{"formula": "α-cristobalite SiO2(101) with 4.9 single silanols per nm²", "case": "reaction O-Ti(OEt)3* + H → O-Ti(OEt)2* + EtOH (ligand's removal by a hydrogen atom; following O-H* + Ti(OEt)4 → O-Ti(OEt)3* + EtOH; the grafted Ti is bonded to one O of the surface), 1.63 nm² cell", "xc": "HSE06-D3(BJ)//r2SCAN+rVV10", "remark": "not checked against measurements", "activation energy from the adsorbed state [eV]": 0.24, "relative energy of the TS (separated reactants = 0) [eV]": 0.25, "activation barrier for the reverse reaction, starting from the adsorbed products [eV]": 1.45, "effective activation barrier E_eff (maximum height of any state above any preceding state, desorption included) [eV]": 0.70}
{"formula": "amorphous In-Ga-Zn-O (In:Ga:Zn = 3:1:1)", "case": "O atom (bonded to 4 In; 3.57 Å from the defect) at an O vacancy with one H 2.8 Å away (charge -1; as H on metal; the missing O was bonded to 3 In and 1 Ga; the metals nearest to the vacant site are Ga at 1.4 Å, In at 2.0 Å, In at 2.5 Å, In at 3.6 Å and Ga at 3.9 Å)", "xc": "HSE06 on r2SCAN geometries", "remark": "such values missed their lab check; a learned potential made the glass; metals trap two of the electrons, and in HSE06 such forms are almost never as stable as charge +1", "C_Q(¹⁷O) [MHz]": -2.16}
{"formula": "formation of CuH(SiH3)(acac) from Cu(acac) and SiH4 via gas-phase oxidative addition", "case": "acac: acetylacetonate", "xc": "ωB97M-V on a saddle from the learned potential OrbMol-v2", "remark": "not checked against measurements; DFT didn't confirm this saddle", "relative electronic energy of the TS of elementary step 1 of 2, triplet path, referenced to infinitely separated reactants [kJ mol⁻¹]": 281.0, "relative electronic energy of the TS of elementary step 2 of 2, triplet path, referenced to infinitely separated reactants [kJ mol⁻¹]": 275.0}
{"formula": "substitutional Ta at a lattice site 1.9 Å below the ferromagnetic Co(0001) surface", "xc": "RPBE on rescaled rev-vdW-DF2 geometries", "remark": "the same calculation in rev-vdW-DF2 missed its lab check on pure metals", "Ta-for-Co substitutional energy E_subst (reference states: pure solid Ta, pure ferromagnetic solid Co) [eV]": 0.03, "E_seg (vs. equivalent site 4.0 Å deep, negative when this site is preferred) [eV]": -0.06}
{"formula": "pristine Cu(100)", "case": "O atom (in CO; bonded to C) of the adsorbed product of the step CoCp(CO)2 → Co(C5H5)(CO)* + CO*, at a coverage of 0.99/nm²", "xc": "r2SCAN ΔSCF on r2SCAN+rVV10 geometries", "remark": "its lab check passed, but had no case like this; the product may have lower forms", "O 1s BE (vs. EF, one-point calibration to experiment) [eV]": 531.14}
{"formula": "amorphous Y2Si2O7", "case": "one H2O molecule, at one cell's bottleneck, in a ring of 4 Y, 3 Si and 7 O atoms, centred 1.3 Å from the nearest atom of the undisturbed glass, closest contact H to O 1.39 Å", "xc": "PBE0-D3(BJ) on r2SCAN+rVV10 geometries", "remark": "not checked against measurements; a learned potential made the glass; bonds of the glass change; for the intact gas, which may also react with the glass; one of the path's saddles is unconfirmed, so the barrier may be too low; a lower path may be missing; the top is approximate, as no saddle converged", "permeation activation energy EP (maximum along the most favorable pathway through the glass, measured from the free gas) [eV]": 1.01, "migration barrier from the lowest-energy site to the highest saddle point on the most favorable path through the glass [eV]": 2.13}
{"formula": "grain boundary diffusion of Pd along the Σ5 (210)[001] symmetric tilt grain boundary in fcc Rh", "xc": "RPBE", "remark": "the same calculation in r2SCAN missed its lab check", "segregation energy from the Rh lattice interior, most stable bulk site as reference (negative = stable segregation) [eV]": -0.40}
{"formula": "cubic ordered ZnSe0.25S0.75", "sg": "P-43m", "case": "K interstitial, ordered structure, atoms exchanged with the bulk elements", "xc": "rev-vdW-DF2 with HSE06 band edges", "remark": "a lower state may be missing; not checked against measurements", "defect formation enthalpy with the Fermi energy at midgap [eV]": 1.77, "ground-state defect charge for EF − EV = Eg/2 [e]": 1}
{"formula": "4H-SiC", "case": "substitutional Rh impurity at the Si site, 4H polytype, charge 0, spin 1/2, on the hexagonal site of Si, about Cs symmetry, nucleus: C with 3 Si at 1.86 to 1.89 Å and 1 Rh at 1.98 Å, 1.98 Å from the atom with the most spin", "xc": "HSE", "carbon-13 contact hyperfine coupling [MHz]": 1.01, "¹³C anisotropic hyperfine parameter b (A∥ = a + 2b) [MHz]": 5.86, "∫(ρ↑ − ρ↓) dV over the atom's Voronoi cell [electrons]": 0.057, "net s-electron spin within the atom's projector augmented-wave sphere [electrons]": 0.001, "Np↑ − Np↓ in the atom's PAW sphere [electrons]": 0.022}
{"formula": "otherwise H-covered Si(110)", "case": "band of the bend of GeH bonded to two Ge (one mode per cell) at the reacting site after the step GeH3* → GeH* + H2(g) (at two bonded surface atoms (Ge-GeH3 and Ge-H)), 1.3 nm² cell", "xc": "r2SCAN+rVV10", "remark": "not checked against measurements; the product may have lower forms", "infrared intensity per cell for polarization perpendicular to the surface [km/mol]": 4.9}
{"formula": "rutile GeO2", "sg": "P42/mnm", "case": "Mn interstitial", "xc": "DD-RSH-CAM", "remark": "a lower state may be missing; this method missed its lab check on levels", "full width at half maximum of the emission band at 300 K for hole capture at charge +2 [eV]": 0.86}
{"formula": "amorphous In-Ga-Zn-O (In:Ga:Zn = 4:1:1)", "case": "O atom (neighbours In at 2.12 Å (which has 6 O), In at 2.16 Å (6 O), In at 2.17 Å (6 O), In at 2.26 Å (5 O)), quenched, defect-free, sample ID 5, 1 eV broadening applied, energy calibrant: measured ZnO peak", "xc": "r2SCAN with half a core hole", "remark": "such values missed their lab check; a learned potential made the glass", "X-ray absorption onset E_onset at the O K edge (0.25 Mb criterion) [eV]": 531.53, "O K-edge XAS centroid (528–548 eV) [eV]": 538.34, "energy position of peak 1 of 2 in the O K-edge X-ray absorption near-edge structure [eV]": 533.3, "O K-edge absorption peak energy (2nd of 2 peaks) [eV]": 538.9}
{"formula": "zincblende Si0.5Ge0.5", "case": "O–vacancy defect pair (O_{i}–V_{Ge}), an ordered alloy, charge 0, C2v symmetry, local vibrational mode: the 5th highest of 5, in a phonon gap", "xc": "r²SCAN", "fraction of the mode's kinetic energy on a Si atom 1.69 Å from the defect's O atom (smaller fraction of 2 such atoms)": 0.02, "angular deviation from ⟨100⟩ of the motion of the oxygen atom in the defect [degrees]": 1}
{"formula": "aqueous [WO2(C2H3O2)2(OH)(H2O)]⁻ ion", "case": "distorted octahedral, singlet, ligand bound by 2 carboxyl O; ligand, in any protonation state: acetate", "xc": "ωB97M-V/SMD//B3LYP-D4 with no outer waters", "smallest Wiberg index between tungsten and a coordinated carboxyl oxygen": 0.32, "highest W–O(carboxyl) Wiberg bond order": 0.49, "minimum W=O Wiberg bond order": 1.65, "WBI_max(W=O)": 1.66, "W–OH Wiberg bond index": 0.86, "W–O(water) Wiberg bond order": 0.19}
{"formula": "BF2-OSi(OH)3 + H3PO4 + H3O⁺ reaction in water (B-O cleavage, borosilicate glass cluster model)", "case": "associative mechanism, 3 additional explicit waters, preformed etchant complex at 1 mol/L", "xc": "r2SCAN-D4/SMD//B3LYP-D4", "remark": "this method missed its lab check", "ΔG of the product complex vs. separated reactants (25 °C) [kJ mol⁻¹]": -11.1}
{"formula": "solid Y(C13H28N3)(C5H5)2 (C13H28N3 has SMILES CC(C)N=C([N-]C(C)C)N(C(C)C)C(C)C)", "case": "molecular crystal in the P21/c structure, primitive cell of 4 formula units", "xc": "rev-vdW-DF2", "d_avg(Y–N) [Å]": 2.330, "d_avg(Y–C) [Å]": 2.662, "intermolecular d_min(C···H) [Å]": 2.64, "shortest intermolecular hydrogen–hydrogen contact distance [Å]": 2.19, "shortest intermolecular carbon–carbon contact distance [Å]": 3.59}
{"formula": "amorphous In-Zn-O with In:Zn = 5:1", "case": "In atom (bonded to 5 O; 3.73 Å from the defect) at two interstitial H from a split H2 (charge 0; as one H on metal and a hydroxyl; the metals nearest to either H are In at 1.8 Å, Zn at 2.3 Å, In at 2.6 Å, In at 2.8 Å and In at 3.2 Å)", "xc": "LAK on r2SCAN geometries", "remark": "such values missed their lab check, which had only other elements; a learned potential made the glass", "¹¹⁵In NQCC (C_Q) [MHz]": 242}
{"formula": "F-43m CdTe host with aluminum incorporated at 3.12% of the cadmium lattice positions (4.5×10²⁰ cm⁻³)", "case": "regular array of uncharged dopant atoms, r2SCAN+rVV10-optimized cell of the undoped host, spin-orbit effects omitted", "xc": "LAK on r2SCAN geometries", "remark": "not checked against measurements", "doped-to-undoped band velocity ratio at the Fermi surface, corrected for supercell band folding": 0.97, "unfolded spectral weight at the Fermi level [%]": 90, "projection of the band onto Al atoms at the Fermi surface [%]": 4.7, "band weight on replaced host atom (undoped, at FS) [%]": 1.4}
{"formula": "intermediate of the gas-phase ligand exchange Ru(acac)3 + BH3 → RuH(acac)2 + BH2OC(CH3)(CHC(CH3)(O))", "case": "doublet, with both the old and the new bonds; acac: acetylacetonate", "xc": "ωB97M-V//ωB97X-D3(BJ)", "remark": "not checked against measurements", "H(298 K) − ΣH(free reactants, 298 K) [kJ mol⁻¹]": -66.9}
{"formula": "gas-phase proton-transfer reaction HfI4 + H2O2 → Hf(OOH)I3 + HI", "xc": "PBE0-D3(BJ)//ωB97X-D3(BJ)", "remark": "the same calculation in ωB97M-V missed its lab check on activation energies", "enthalpy of activation at 298 K (singlet pathway, from separated reactants) [kJ mol⁻¹]": 2.7}
{"formula": "the intermediate in the aqueous cleavage of the Si-N bond of Si(OH)3-NHSiH3 (a cluster model of silicon nitride) by H3PO4", "case": "4 further explicit waters, etchant at 1 mol/L, associative path; at this point: adduct", "xc": "ωB97M-V/SMD//B3LYP-D4", "Si–N(leaving group) Wiberg bond index": 0.41, "IAO-derived charge of the silicon center [e]": 1.86, "leaving N atom charge (IAO) [e]": -0.93}
{"formula": "bare Mo(110) surface", "case": "band of the antisymmetric C-H stretch of CH3 bonded to N (2 modes per cell) at the reacting site after the step NMe2* → MeN=CH2* + H* (earlier: NMe2 is adsorbed alone), in-plane cell area of 1.1 nm²", "xc": "rev-vdW-DF2", "remark": "the product may have lower forms", "average length of the stretching bonds [Å]": 1.104}
{"formula": "gaseous Se(SH)2", "case": "name: bis(sulfanyl)selenium", "xc": "binary-encounter-Bethe (BEB) theory on Hartree-Fock orbitals with an ωB97M-V threshold", "remark": "this method missed its lab check", "maximum of the total ionization cross section σ_ion(E) for electron collisions [Å²]": 12.1}
{"formula": "scandium substituting for titanium at the 180-degree domain wall on (100) in tetragonal BaTiO3", "case": "strained to match SrTiO3 in a and b, defect carrying charge -1 at (0.5, 0.5, 0.5) in units of the non-polar parent's lattice vectors, sheet density of one defect per 65 Å² of wall, wall translated with a flat profile", "xc": "HSE06 on r2SCAN+rVV10 geometries", "remark": "not checked against measurements; may not be converged with the cell's length", "domain-wall motion barrier without the defect, for the same wall area [eV]": 0.435}